Task: estimate the r2SCAN meta-GGA result for an In atom (bonded to 4 O; to 5 O without the defect; 2.73 Å from the defect) at interstitial H (charge -1; as a hydroxyl; nearest metals In at 2.6 Å, In at 2.7 Å, In at 2.7 Å, In at 2.8 Å and In at 2.9 Å) in amorphous In2O3 (remark: such values missed their lab check, which had only other elements; a learned potential made the glass; it may ionize in a larger cell; metals trap two of the electrons, and in HSE06 such forms are almost never as stable as charge +1; includes a lasting rearrangement of the glass).
Answer: ¹¹⁵In NMR quadrupolar coupling parameter C_Q -216 MHz and quadrupolar asymmetry 0.73

Q: What does HSE06 hybrid DFT give for Ca on Ga's site next to Fe on Ga's site in wurtzite GaN in P63mc (in its lowest form at each charge) (remark: not checked against measurements)?
A: The min eig(Pij), elastic dipole tensor, q = -1, EF − E_VBM = 0 (positive for expansion) is 13.1 eV, the P2 (principal elastic dipole components ordered P1 ≤ P2 ≤ P3, positive = expansive), q = -1, EF = E_VBM is 15.5 eV and the maximum principal elastic dipole, charge -1, EF − E_VBM = 0 (positive for expansion) is 15.9 eV.

Task: estimate the r²SCAN+rVV10 result for vanadium (V, which isn't a vacancy) on As's site in As2Se3 in C2/m (on the 4i site with 6 Se neighbours at a mean 2.68 Å).
Answer: net atomic charge of V from Bader analysis, defect charge state +1 1.43 e, net atomic charge of V from Bader analysis, defect charge state 0 1.39 e, net atomic charge of V from Bader analysis, defect charge state -1 1.23 e, net atomic charge of V from Bader analysis, defect charge state -2 1.31 e and net atomic charge of V from Bader analysis, defect charge state -3 1.21 e

Task: estimate the r²SCAN+rVV10 result for GaN:Ca,Sn (12.5 and 12.5 cat%, respectively), layered hexagonal structure with the layers fixed flat (stress-free, one quasi-random Ga36Ca6Sn6N48 cell).
Answer: ECN of Ga 3.6, average length of bonds to Ga 1.969 angstrom, ECN of Sn 4.6, average length of bonds to Sn 2.109 angstrom, ECN of Ca 4.7 and average length of bonds to Ca 2.282 angstrom

Q: What does r2SCAN meta-GGA give for Al on N's site in wurtzite AlN in P63mc (net spin 0 μB at charge +4 and 1 μB at charge +3) (remark: the same atoms are lower as another defect; one charge is never the lowest (negative U); an unsure charge correction; one vibration describes it poorly; such barriers missed their lab check, and real ones can be far lower)?
A: The activation barrier for capture of an electron at charge +4, Marcus model is 0.60 eV, the classical activation energy for hole capture at charge +3, from the CC diagram is 0.11 eV and the Marcus barrier for valence-band hole capture by the +3 charge state is 0.08 eV.

Q: What does HSE06 hybrid DFT give for Co on La's site in hexagonal La2O3 in P-3m1 (charge -2, spin 1, about C1 symmetry)?
A: The net spin magnetization summed over all Co sites is 1.99 electrons, the net spin magnetization summed over all La sites is -0.04 electrons and the net spin magnetization summed over all O sites is 0.04 electrons.

Q: What does LAK on r²SCAN geometries give for P-4m2 InAlP2 with 6.8×10²⁰ Be atoms/cm³ occupying 6.25% of the Al positions (ordered alloy, periodic array of neutral dopants, at the undoped r2SCAN lattice, no spin-orbit coupling) (remark: not checked against measurements)?
A: The scattering potential of the dopant for valence band holes (product of cell volume and r.m.s. matrix element, wave vector change 0.55 Å⁻¹, 0.19 eV from the band edge) is 24 eV Å³.

Task: estimate the optB86b-vdW on r²SCAN geometries result for dissolved Os in Mo2C in Pbcn (rich limits set by the pure elements or spontaneous vacancies, ignoring other compounds) (remark: the same calculation in r2SCAN missed its lab check).
Answer: equilibrium activation energy Q for diffusion via Mo vacancies in the Mo-rich limit, measured from its lowest-energy site 5.19 eV and activation energy for Mo-vacancy-mediated diffusion at equilibrium under C-rich conditions, referenced to the most stable site 4.91 eV

Q: What does HSE06 hybrid DFT give for Ti_Si near the interface of SiO2 with the polar (0001) and (000-1) faces of 4H-SiC (1.3 Å into the 4H-SiC from interface 2, the C face, (000-1), of 4H-SiC against SiO2, at a site bonded to 4 C) (remark: one site in one model)?
A: The vertical transition level for charge +1 to 0 above the VBM of 4H-SiC is 0.82 eV, the Franck-Condon relaxation energy in charge state 0 after the vertical transition from +1 is 0.66 eV and the mass-weighted structural difference between the equilibrium geometries in charge states +1 and 0 is 1.4 amu^½ Å.

Task: estimate the HSE06 hybrid DFT result for an Ir dopant on a Ga site in zincblende gallium arsenide in F-43m, #216 (charge +1, spin 1/2, about C3v symmetry, nucleus: Ga with 4 As at 2.45 to 2.46 Å, 8.07 Å from the atom with the most spin, mean of 3 alike) (remark: sensitive to the k-mesh; rough, as it's sensitive to the k-mesh; the isotropic part lacks core polarization).
Answer: ⁶⁹Ga isotropic hyperfine coupling 23.8 MHz and axial hyperfine coupling constant b of ⁶⁹Ga (with A∥ = a + 2b) 1.00 MHz

Q: What does r²SCAN+rVV10 give for the band of the symmetric Ir-O stretch of OH bonded to two Ir (one mode per cell) at the reacting site after the step Ru(EtCp)2 → C14H17Ru* + H* (Ru(EtCp)2 dissociates at a C-H bond of an ethyl's CH3) on Ir(111), with a quarter layer of O in fcc hollows (2×2) (1.0 nm² cell) (remark: the product may have lower forms)?
A: The mean bond distance of the stretching bonds is 2.155 angstrom and the longitudinal interatomic force constant (Cartesian IFC) of the bond is 4.4 eV/Å².

Task: estimate the B3LYP-D4/C-PCM with no outer waters result for aqueous [Ge(C6H5O3)(OH)3(H2O)] (distorted octahedral, singlet, ligand bound by 1 carbonyl O and 1 phenolic O; ligand, in any protonation state: maltolate).
Answer: harmonic wavenumber of the highest-frequency mode 3832 cm^-1

Q: What does r²SCAN+rVV10 give for the reaction Mg-O + HF → Mg-F + H-O of one molecule with one Mg-O bond in amorphous phase of CaMgSi2O6 (mean over 3 typical bonds) (remark: this method missed its lab check on reaction energies; a learned potential made the glass; the search is unsure in glasses with a metal; many such bonds gave no path; at some sites the attacked bond doesn't fully break)?
A: The reaction energy ΔE referenced to the isolated molecule and the bare glass, negative if favorable is -0.59 eV.

Task: estimate the DFT (PBEsol) result for the band of the Hf-O stretch of O bonded to Hf and Mo (mixed with the skeletal bend at Mo bonded to five O; the lower in wavenumber of 2 such; 3 modes per cell) at the reacting site after the step O-MoO2Cl* + H2O → O-MoO2(OH)* + HCl (earlier: MoO2Cl2 binds at O-H and loses Cl as HCl) on hydroxylated monoclinic HfO2(-111), with 2.3 terminal OH and 2.3 bridging OH per nm² (1.3 nm² cell) (remark: not checked against measurements; the product may have lower forms; less sure, as it couples to atoms that were held).
Answer: surface-normal component of the infrared intensity per cell 5.5 km/mol

Q: What does rev-vdW-DF2 give for the reaction cyclo[CH2CHCHCHCHCH]* → C6H6* + H* on Al/Ru-terminated RuAl(110) (remark: not checked against measurements)?
A: The surface reaction energy ΔE, each adsorbate in its own cell is -0.47 eV.

Task: estimate the HISS result for a Co dopant on an Al site in rhombohedral lanthanum aluminate (net spin 0 μB at charge 0 and 1 μB at charge -1, in a metastable form at charge -1) (remark: a lower electronic state was found; a real capture probably passes through an excited state; from an extrapolated curve; such barriers missed their lab check, and real ones can be far lower).
Answer: electron capture barrier Eb (classical, CCD, initial charge state q = 0) 0.24 eV

Task: estimate the ωB97M(2) with measured sublimation enthalpies and rev-vdW-DF2's formation energy of the solid result for the reaction 2 Ni(CH2CHCH2)Cp(g) + 2 SiH3Cl(g) → Ni2Si(s) + 2 CpH(g) + 2 CH3CHCH2(g) + SiCl2(g) + H2(g) (remark: the same calculation in ωB97M-V missed its lab check).
Answer: ΔH_298K for the reaction 0.50 eV

Task: estimate the HSE06 hybrid DFT result for an O vacancy with added H near the interface of monoclinic HfO2(001) on amorphous SiO2 (5.9 Å into the monoclinic HfO2 from interface 1) (remark: one site in one model; the passivant doesn't stay bonded at the defect; its depth differs with its charge; this method missed its lab check).
Answer: defect level (+3/+1) measured from the valence band edge of monoclinic HfO2 2.27 eV

Q: What does RPBE//rev-vdW-DF2 give for HfH(NH2)* → Hf(NH2)* + H* on Hf/N-terminated HfN(100)?
A: The activation energy (Ea) relative to the adsorbed reactant state is 1.27 eV.

Task: estimate the ωB97M-V//ωB97X-D3(BJ) result for gaseous Nb(tBu)F4 (name: (tert-butyl)tetrafluoroniobium) (remark: not checked against measurements).
Answer: first vertical ionization energy 9.98 eV, vertical first electron affinity 1.12 eV, adiabatic electron affinity EA_ad 1.73 eV and vertical electron detachment energy of the anion 2.20 eV

Q: What does r²SCAN with semicore states give for an O atom (bonded to 3 In at 2.04 to 2.23 Å) in amorphous In-Ga-Zn oxide (In:Ga:Zn = 3:1:1) (defect-free, quenched sample 6) (remark: such values missed their lab check; a learned potential made the glass)?
A: The oxygen-17 quadrupolar coupling C_Q is 6.24 MHz.

Q: What does HSE06 hybrid DFT give for N on O's site next to a vacancy of O in rutile GeO2 in P42/mnm (charge 0, spin 1/2, about C2v symmetry, nucleus: O with 3 Ge at 1.87 to 1.93 Å, 3.99 Å from the atom with the most spin, mean of 4 alike) (remark: this charge is never the stable one)?
A: The ¹⁷O isotropic hyperfine coupling constant is -23.3 MHz, the ¹⁷O anisotropic HFCC A_aniso (A∥ = A_iso + 2A_aniso) is -1.92 MHz, the ¹⁷O CQ is 7.80 MHz, the η_EFG is 0.03, the Voronoi spin population of the atom is 0.019 electrons and the Ns↑ − Ns↓ in the atom's PAW sphere is 0.003 electrons.

Q: What does HSE06 hybrid DFT give for a Ca–F defect pair (Ca_Al–F_O) in alpha-alumina in R-3c, #167 (charge +1, spin 1/2, about C1 symmetry, nucleus: Al with 6 O at 1.80 to 2.03 Å, 2.0 Å from the atom with the most spin) (remark: the isotropic part lacks core polarization)?
A: The smallest-magnitude principal component of A(²⁷Al) is -13.5 MHz, the intermediate-magnitude principal value of the ²⁷Al hyperfine tensor is -14.5 MHz and the largest-magnitude principal value of the ²⁷Al hyperfine tensor is -15.7 MHz.

Q: What does harmonic transition-state theory on rev-vdW-DF2 give for the reaction AlH(CH3)2* → Al(CH3)2* + H* on Al-terminated θ-CuAl2(001) precovered with 1.1 iPr-amd per nm² (1.83 nm² cell, iPr-amd: N,N'-diisopropylacetamidinate) (remark: this method missed its lab check on clean surfaces' barriers)?
A: The log10 of the forward rate constant in s⁻¹ at 200 °C is 8.4, the log10 of the forward rate constant in s⁻¹ at 300 °C is 9.2, the log10 of the forward rate constant in s⁻¹ at 400 °C is 9.8, the log10(k_rev/s⁻¹) at 300 °C, per site at unit coverages is 12.0 and the log₁₀ of the reaction probability per gas-surface collision at 300 °C, without blocking by the layer is 0.0.

Q: What does LAK on r²SCAN geometries give for an O atom (bonded to 3 Ga at 1.83 to 1.90 Å) in Ga2O3 (amorphous) (defect-free, quenched sample 7) (remark: such values missed their lab check; a learned potential made the glass)?
A: The oxygen-17 quadrupolar coupling C_Q is 4.12 MHz.

Task: estimate the r²SCAN+rVV10 on rev-vdW-DF2 geometries result for an ordered monolayer of the phosphonic acid C6H7O3P (R-PO(OH)2 → RPO3H* + H*, R = phenyl, H* on a surface anion) on bare rutile SnO2(110) (3.11 molecules per nm², 2 per cell) (remark: not checked against measurements; sensitive to the slab's thickness; a proton has passed between the heads, so the equation gives their average form).
Answer: average reaction energy per adsorbate (uncoated surface and gas as reference, negative = favourable) -3.97 eV

Q: What does ωB97M-V//ωB97X-D3(BJ) give for the gas-phase dissociative ionization e⁻ + BCl2(hfac) → BCl2⁺ + hfac + 2 e⁻ (hfac: hexafluoroacetylacetonato) (remark: not checked against measurements)?
A: The thermochemical threshold Eth(0 K) is 12.77 eV.

Q: What does DFT (PBEsol) give for the band of the antisymmetric deformation of GeH3 bonded to Ge (2 modes per cell) at the reacting site after the step Ge2H6(g) → Ge2H5* + H* (at the two atoms of one dimer (bare Ge and bare Ge)) on Si(001)-2×1 with all other surface sites capped by H (2.4 nm² cell) (remark: not checked against measurements; the product may have lower forms)?
A: The surface-normal component of the infrared intensity per cell is 11 km/mol.

Q: What does DFT (PBEsol) give for Cd migration by the vacancy mechanism in wurtzite BeO in P63mc (path: the lowest for long-range travel within one plane, on Be's site, paired with a vacancy of Be, charge -2) (remark: a rival form or path lies close; not checked against measurements)?
A: The activation volume for migration (positive when the barrier increases with pressure) is 0.3 Å³, the biaxial strain sensitivity of the activation energy for migration, (001) plane, tension positive is 44 meV/%, the smallest signed change in migration barrier per unit tensile strain over all orientations, uniaxial stress along [100] is -17 meV/% and the (∂Em/∂ε)_max over orientations, uniaxial stress along [100], tension positive is 82 meV/%.

Task: estimate the LAK ΔSCF on r²SCAN geometries result for an O atom (of a hydroxyl; neighbours Ga at 1.93 Å (which has 5 O), Ga at 2.09 Å (4 O); H at 0.973 Å; 0.97 Å from the defect) at interstitial H (charge -1; as a hydroxyl; nearest metals Ga at 2.4 Å, Ga at 2.5 Å, Ga at 2.6 Å, Ga at 2.8 Å and Zn at 3.0 Å) in amorphous Ga-Zn oxide (Ga:Zn = 2:1) (remark: a learned potential made the glass; metals trap two of the electrons; includes a lasting rearrangement of the glass; without the cell's charged background, about 0.2 eV higher per unit of positive charge).
Answer: EB(O 1s) − ⟨EB(O 1s, defect-free film)⟩ 0.48 eV

Task: estimate the HSE06 hybrid DFT result for a Si dangling bond (backed by two O and one Si) with Al in place of the Si near the interface of SiO2 on Si(110) (1.4 Å into the amorphous SiO2 from interface 1) (remark: one site in one model; a hybrid's energy for a metal is a doubtful reference; not checked against measurements).
Answer: passivation reaction energy (negative if exothermic) exchanging atoms with fcc Al and Si (Fermi level at mid-gap of Si) -1.47 eV

Q: What does PBEsol on HSE06 geometries give for a P–Y defect pair (P_Si–Y_Zr) in zircon-type ZrSiO4 (charge +1, spin 1/2, about Cs symmetry, nucleus: O with 1 Si at 1.63 Å and 2 Zr at 2.15 to 2.27 Å, 2.72 Å from the atom with the most spin, mean of 2 alike)?
A: The ¹⁷O isotropic hyperfine coupling constant is -2.55 MHz, the ¹⁷O anisotropic HFCC A_aniso (A∥ = A_iso + 2A_aniso) is -7.48 MHz, the ¹⁷O CQ is -2.29 MHz and the Voronoi spin population of the atom is 0.047 electrons.